With DFT-r2SCAN, we obtain for FeSi2 in Pmmn an E_f of 0.00 eV per atom. As measured, FeSi2 (β-lebeauite, Cmce) has a formation enthalpy of -19.4 kcal/mol (298 K).
With DFT-r2SCAN, we obtain for AuIn₃As₂Te₂ in P4̄2m an E_f of -0.35 eV per atom.